B1-phase AlN with Ca occupying 25% and Zr occupying 25% of cation sites, relaxed lattice parameters and positions (zero stress), one Al<sub>24</sub>Ca<sub>12</sub>Zr<sub>12</sub>N<sub>48</sub> SQS, no configurational averaging / r2SCAN+rVV10 / effective coordination number (ECN) of N 4.4 / average first-shell bond length of N 2.108 Å
pyridine adsorbed on α-cristobalite SiO2(101) with 4.9 F per nm², intact molecule, surface coverage 0.61 nm^-2 / CCSD(T)-corrected RPA+rSE//r2SCAN+rVV10 (remark: not checked against measurements) / E<sub>ads</sub> (negative for stable adsorption) -0.50 eV
bare TiSi<sub>2</sub>(001) in the C54 phase, reaction HfCl4 → HfCl3* + Cl* at a full inhibitor layer of ethanol (bound by EtOH → C2H5O* + H*; 5.1 per nm²), 1.57 nm² surface unit cell / r2SCAN+rVV10 (remark: not checked against measurements; other bonds change too; the inhibitors move aside, over an unknown barrier; the slab has a lower form) / reaction energy from the separated reactants to the adsorbed products -0.02 eV
an isolated pair of neutral Nb atoms, lowest electronic state found, the interaction energy over the bare nuclei's repulsion / scalar-relativistic r2SCAN (remark: not checked against measurements) / screening function Φ(R = 0.3 Å) 0.126 / screening function Φ(R = 0.35 Å) 0.0993 / screening function Φ(R = 0.4 Å) 0.0809 / screening function Φ(R = 0.45 Å) 0.0641 / screening function Φ(R = 0.5 Å) 0.0510 / screening function Φ(R = 0.6 Å) 0.0340
GaCl<sub>3</sub> adsorbed on the clean β-Ga<sub>2</sub>O<sub>3</sub>(010) surface, coverage 0.73 per nm², reacted: split into GaCl2 (on Ga and O) and Cl (on Ga), 1 Ga-Cl bond opened / RPBE-D3//r2SCAN+rVV10 (remark: not checked against measurements; counts from the monomer, though the vapour can be largely dimers; the surface is metastable, as it has a lower form; other products may be lower) / energy change on reactive adsorption of the gas-phase molecule (negative if exothermic) -3.13 eV
wurtzite ZnO (P63mc), F on O's site next to Na on Zn's site, charge 0, atom: F with 3 Zn at 2.10 to 2.13 Å and 1 Na at 2.19 Å, part of the defect / DFT-r2SCAN / F Bader charge q (ground state) -0.81 e
amorphous In-Ga-O with In:Ga = 1:1, O atom (neighbours Ga at 1.88 Å (which has 4 O), Ga at 1.89 Å (4 O), In at 2.08 Å (5 O); 2.37 Å from the defect) at interstitial H (charge -1; as H on metal; nearest metals Ga at 1.7 Å, Ga at 2.2 Å, In at 2.3 Å, In at 2.9 Å and Ga at 3.1 Å) / HSE06 ΔSCF on r2SCAN geometries (remark: not checked against measurements; a learned potential made the glass; usually not the lowest form at this charge; includes a lasting rearrangement of the glass; without the cell's charged background, about 0.2 eV higher per unit of positive charge) / ΔE<sub>B</sub>(O 1s) with respect to the pristine-film O average -0.30 eV
NH<sub>2</sub>O⁻-mediated Si–O bond scission in the SiO<sub>2</sub> model cluster Si(OSiH<sub>3</sub>)<sub>2</sub>(OH)-OSiH<sub>3</sub> in water, 3 additional explicit H₂O, etchant at 1 mol L⁻¹, associative reaction path / PBE0-D3(BJ)/SMD//B3LYP-D4 (remark: this method missed its lab check) / Gibbs energy of the third reaction intermediate (adduct) minus the summed Gibbs energies of the individual reactants at 25 °C -1.0 kJ/mol / relative Gibbs energy of TS4 (Si-O bond breaking, 25 °C, separated reactants set to zero) 35.2 kJ/mol / ΔG of the product complex vs. separated reactants (25 °C) -10.9 kJ/mol